The Br_Cl× defect in LiBiCl2Br2 [No. 65] (24-atom cell, from the pure elements) was studied in revPBE+D3(BJ), where its E_f equals 0.28 eV.

Within DFT-PBEsol, the v_As× defect (site 5 of 7) in Ga3B4As7 [No. 8] (42-atom cell, from the pure elements) is found to have an E_f of 1.18 eV.

A neutral Mo-on-Be antisite (site 1 of 2) in C14 Be2Mo [P63/mmc] (36-atom cell, Be-rich) was studied in PET-OMAD-S (machine-learned potential), where its E_f equals 3.47 eV.

Within DFT-PBE, the v_O× defect (site 1 of 6) in ordered Hf0.75Zr0.25O2 [No. 38] (24-atom cell, from the pure elements) (remark: doubtful: it includes the strain energy of another functional's geometry) is found to have an E_f of 6.10 eV.

The Ni_Si× defect (4-fold site) in CoNiSi4 [No. 166] (24-atom cell, from the pure elements) was studied in DFT-PBEsol, where its E_f equals 1.03 eV.

A neutral Mo vacancy in WMoSe4 [P-6m2] (under -1.6% of biaxial strain in the (0001) plane, 24-atom cell, from the pure elements) was studied in PBE+D3(BJ), where its E_f equals 5.15 eV.

Within DFT (LDA), the v_Ge× defect in GeSi2N4 [No. 9] (28-atom cell, from the pure elements) (remark: doubtful: it includes the strain energy of another functional's geometry) is found to have an E_f of 9.11 eV.

The F_i× defect in alpha-BiB3O6 (30-atom cell, from the pure elements) was studied in SevenNet-l3i5 (machine-learned potential), where its E_f equals -1.09 eV.

The P_i× defect in ordered GaP0.75As0.25 [No. 38] (32-atom cell, from the pure elements) was studied in r²SCAN+D3(BJ) (remark: doubtful: it includes the strain energy of another functional's geometry), where its E_f equals 3.71 eV.

The S_i× defect in 2H-MoS2 [No. 194] (under +0.75% of biaxial strain in the (0001) plane, 24-atom cell, Mo-rich) was studied in PBE+D3(BJ), where its E_f equals 4.17 eV.

The Si_Ge× defect in WMoGeSi3 [No. 99] (24-atom cell, from the pure elements) was studied in DFT (r2SCAN) (remark: doubtful: it includes the strain energy of another functional's geometry), where its E_f equals -0.74 eV.

Within DFT (LDA), the In_i× defect in In5NAs4 [No. 8] (30-atom cell, from the pure elements) (remark: doubtful: it includes the strain energy of another functional's geometry) is found to have an E_f of -0.66 eV.

The v_Mo× defect in HfMoN2 [No. 187] (32-atom cell, from the pure elements) was studied in DFT (r2SCAN), where its E_f equals -0.34 eV.

Within DFT-PBEsol, a neutral C vacancy in Si2CGe [R3m] (28-atom cell, from the pure elements) is found to have an E_f of -1.54 eV.

A neutral Si vacancy (site 3 of 7) in Ta2W2GeSi7 [Cm] (36-atom cell, from the pure elements) was studied in DFT-PBEsol, where its E_f equals 2.95 eV.

Within DFT (LDA), the v_Cu× defect in NiAs-type SnCu [No. 194] (32-atom cell, Cu-rich) is found to have an E_f of 0.56 eV.